First-principles data

rhombohedral YScAl₂O₆ in R3 by DFT-PBE (remark: doubtful: it includes the strain energy of another functional's geometry) -> alloy formation enthalpy from the R32 parent compounds ScAlO₃ and YAlO₃ -13.74 meV/atom